DFT results

crystal, space group, case, theory, remark, result, lab value
Zr3Al2N, "P4_132, No. 213", -, r²SCAN, -, cell volume per atom 16.8 Å³ per atom, -
ordered Hg0.25Zn0.75, "P6_3/mmc, No. 194", -, r²SCAN, -, mass density 9.56 g cm⁻³; E_compound − E_competing phases 88 meV atom⁻¹; cohesion energy 1.13 eV per atom; N(EF) 0.23 per eV per atom, -
YOsIr, "R-3m, No. 166", -, r²SCAN, -, mass density 14.61 g cm⁻³; E_compound − E_competing phases 2 meV atom⁻¹; cohesion energy 7.06 eV per atom; N(EF) 0.79 per eV per atom, -
Mg6Pt5Zn2, "Fd-3m, No. 227", no spin, r²SCAN, -, cell volume per atom 16.5 Å³ per atom, -
K3Au3Br8, "C2/c, No. 15", -, r2SCAN+rVV10, -, formation energy from the elements -0.97 eV per atom, -
Cs4TaV2PN8, "I-42d, No. 122", -, r2SCAN+rVV10, -, formation energy from the elements -1.00 eV per atom, -
rutile-type zirconium(IV) oxide, -, -, r2SCAN+rVV10, -, magnetization M 0.00 μB/atom, -
1T-rhodium ditelluride, -, -, r2SCAN+rVV10, -, magnetization M 0.00 μB/atom, -
Li16Ca6Pd7, Fm-3m, -, r²SCAN, -, magnetization M 0.00 μB/atom, -
CsScSe2, "P6_3/mmc, No. 194", -, HSE, -, calculated direct gap Eg^dir 3.00 eV; calculated Eg^SOC 2.08 eV, -
Cs8Zr4Ti12O35Te, "P1, No. 1", -, r²SCAN, -, calculated energy gap 2.63 eV, -
SrCa2Cu2ZnSi3, "Cmcm, No. 63", (001) face, LDA, -, γ_surf 1.21 J/m^2, -
Hg2ScIn3Sn2S12, "Imm2, No. 44", -, r2SCAN+rVV10, -, magnetization M 0.00 μB/atom, -
Mg3In4Al3SnSbN12, "P1, No. 1", -, r²SCAN, -, G 75 GPa; Young's modulus 194 GPa, -
Y3InS, Pnma, (103) surface, r²SCAN, "on (103), next to Y", energy barrier for H2 dissociation from the molecularly adsorbed state (r²SCAN) 0.13 eV; r²SCAN co-adsorption energy of adjacent H2 fragments -2.32 eV; r2SCAN TS energy for H2 dissociation relative to the gas-phase molecule and clean surface -0.08 eV, -
SrMg15O16, "Im-3m, No. 229", -, r²SCAN, -, G 120 GPa; Young's modulus 286 GPa, -
Co2NbAl, "P6_3/mmc, No. 194", -, r²SCAN, -, bulk modulus 173 GPa, -
clinopyroxene ZnSiO3, C2/c, -, r²SCAN, -, mass density 4.24 g cm⁻³; E_compound − E_competing phases 27 meV atom⁻¹; cohesion energy 5.37 eV per atom, ZnSiO3 (amorphous): density 3.86 g/cm³ (glass)
LiBaPd, Pnma, -, r²SCAN, -, magnetization M 0.00 μB/atom, -
Ba3GeO, Pnma, (001) surface, r²SCAN, -, γ_surf 0.51 J/m^2, -
GdAg24InAl6F48, "P1, No. 1", -, r²SCAN, the magnetic order is undecided, magnetization M 0.09 μB/atom, -
Li3LaN2, P-3m1, -, "a search for hops corrected in HSE06 (with a learned potential, which alone relaxed some or all structures)", here with no correction for the supercell's size, Em(V_Li) for 3D percolation (HSE06) 2.42 eV, -
Hf7B10N2, "P-6m2, No. 187", (10-17) face, GGA-PBEsol, -, γ_surf 3.03 J/m^2, -
Ru3IrTe6Se2, R-3, -, r²SCAN, -, mass density 9.21 g cm⁻³; E_compound − E_competing phases 66 meV atom⁻¹; cohesion energy 4.07 eV per atom; N(EF) 0.28 per eV per atom, -